Simulation summary

r2SCAN meta-GGA run on Be17Ta2 [R-3m], neutral Be-on-Ta antisite, 38-atom cell finished: average outward displacement of the defect's nearest neighbors = 0.000 Å, max. displacement of host atoms = 0.118 Å
r2SCAN meta-GGA run on gamma-tellurium dioxide, phosphorus at the oxygen position (PO) (next to 1 Te), 6.25% P-doped finished: net spin magnetic moment per cell = 1 μB, largest local magnetic moment (spin contribution) = 0.529 μB
DFT (PBEsol) run on Nb₃S₅ [P1, no. 1], zirconium at the niobium position (ZrNb) (site 3 of 6), 1-in-12 replacement finished: substitutional energy = -0.63 eV
optB88-vdW run on Hf₂TaSSe₅ [P3m1, no. 156], neutral selenium vacancy (VSe) (site 5 of 5), simulation box of 36 atoms finished: electronic density of states near the Fermi level (within about 0.4 eV) = 0.386 states/eV per atom
HSE06 hybrid DFT run on perovskite barium tin oxide finished: median energy of optical excitations = 10.45 eV
rSCAN run on SrPtAlGaSi [C2] finished: electronic density of states near the Fermi level (within about 0.4 eV) = 0.351 states/eV per atom
HSE06 hybrid DFT run on Cu₄Si₂TeSe₅ [P1, no. 1] finished: mean bond length at the Te site for 4-fold coordination = 2.525 Å
PET-OMat-S (machine-learned potential) run on TiTaMoRu [F-43m, no. 216], bismuth at the tantalum position (BiTa), 1-in-8 replacement finished: substitutional energy = 2.35 eV
vdW-DF3-opt2 run on TaW₄S₉Te [R3m, no. 160], neutral fluorine in an interstitial position (Fᵢ), simulation box of 45 atoms (remark: doubtful: the cells may differ in a second way, such as a distortion that only some of them made, so their differences needn't come from the stated change) finished: electronic density of states near the Fermi level (within about 0.4 eV) = 0.203 states/eV per atom
DFT (PBEsol) run on ScZr₂In₃ [Cmmm, no. 65], (100) surface, 6.6-Å-thick slab finished: electronic density of states near the Fermi level (within about 0.2 eV) = 1.199 states/eV per atom
BEEF-vdW run on Nb₂Co₃Sn, (10-10) surface slab, around 9 Å in thickness, indices relative to the ordered structure's axes, outermost Co exchanged for Ni finished: electronic density of states near the Fermi level (within about 0.2 eV) = 1.246 states/eV per atom
DFT (PBEsol) run on Hf₂ZrC₂N [P3m1, no. 156], (11-20) surface, 6.5-Å-thick slab finished: surface energy per unit area = 3.52 J m-2
rVV10 run on molybdenum dioxydichloride (MoO₂Cl₂) [Cc, no. 9], nanosheet, 1 monolayer finished: electron band mass = 1.03 mₑ
HISS run on cobalt(II) fluorosulfate (CoS₂O₆F₂) [P-3, no. 147] (remark: doubtful) finished: orientationally averaged effective hole mass (harmonic average) = 4.606 mₑ
r2SCAN+rVV10 run on Cr₃Si₄ [I4/mmm, no. 139], (110) surface, 8.5-Å-thick slab finished: electronic density of states near the Fermi level (within about 0.2 eV) = 0.437 states/eV per atom
HSE06 hybrid DFT run on chromium aluminum carbide (Cr₂AlC) [R-3m, no. 166] finished: theoretical band gap Eg = 0.00 eV [experiment: Cr2AlC (MAX phase, P63/mmc): band gap = 0 eV (a metal, no gap)]
HSE06 hybrid DFT run on IrRhZnSi [F-43m, no. 216] finished: theoretical band gap Eg = 0.00 eV
r2SCAN+SOC run on CaAuBi₂ [P4/nmm, no. 129], (101) surface, 12.6-Å-thick slab finished: surface energy per unit area = 0.41 J m-2
r2SCAN+SOC run on DyVO4 [I41/a], (001) surface, 5.6 Å film finished: EA = 5.33 eV
GW (G0W0 from r2SCAN) run on TlTaF₆ [R-3m, no. 166] finished: theoretical widest gap in the density of states around EF = 8.788 eV, theoretical energy of the lowest unoccupied state relative to the highest occupied state = 8.788 eV
DFT (PBEsol) run on Hf₆In₅Sb [Cmmm, no. 65], (010) surface, 6.6-Å-thick slab finished: vacuum work function = 4.05 eV
DFT-LDA run on potassium bisulfide (KHS) [R3m, no. 160], (11-20) surface, 12.3-Å-thick slab finished: ionization potential = 5.03 eV
DFT-LDA run on Ga2Te5 [I4/m] finished: orientationally averaged effective hole mass (harmonic average) = 0.257 mₑ
SOGGA run on Ag₂CuAlTe₄ [C2, no. 5] finished: electronic density of states near the Fermi level (within about 0.4 eV) = 0.559 states/eV per atom
DFT-LDA run on RhMn₃Te₈ [R-3m, no. 166] (remark: doubtful: it includes the strain energy of another functional's geometry) finished: E_f = -0.09 eV atom⁻¹
HSEsol run on NiAg2Cu4 [R3m], (11-20) surface, 4.0 Å film finished: largest local magnetic moment (spin contribution) = 0.935 μB
HSE06 hybrid DFT run on manganese antimony telluride (MnSb₂Te₄) [P-1, no. 2] (remark: not the ground state) finished: theoretical widest gap in the density of states around EF = 0.753 eV, theoretical energy of the lowest unoccupied state relative to the highest occupied state = 0.753 eV, largest local magnetic moment (spin contribution) = 4.407 μB
rVV10 run on WMo3Se6Te2 [P-6m2], neutral Xe interstitial, 36-atom cell, from the pure elements finished: E_form = 3.04 eV
DFT (PBEsol) run on thortveitite (scandium disilicate), iridium at the silicon position (IrSi), 1-in-8 replacement (remark: doubtful) finished: theoretical widest gap in the density of states around EF = 1.215 eV
r2SCAN meta-GGA run on ScHfZr₆ [Amm2, no. 38], niobium at the hafnium position (NbHf), 1-in-4 replacement finished: electronic density of states near the Fermi level (within about 0.4 eV) = 0.897 states/eV per atom
r2SCAN meta-GGA run on In6Ga2As5Sb3 [Pm], Te substituting for Sb (next to 1 Ga and 3 In), 1 in 6 finished: lattice parameter a = 8.750 Å, unit-cell parameter b = 4.395 Å, cell parameter along the c axis = 12.36 Å, mean dopant-site bond length (CN = 4) = 2.873 Å, volumetric strain based on volume per atom = 0.958 %
DFT (PBEsol) run on Ba₂AuCu [Amm2, no. 38] finished: lattice parameter a = 4.584 Å, unit-cell parameter b = 4.527 Å, cell parameter along the c axis = 12.09 Å, crystal density = 7.084 g/cc, average nearest-neighbor distance = 2.988 Å, smallest interatomic separation = 2.691 Å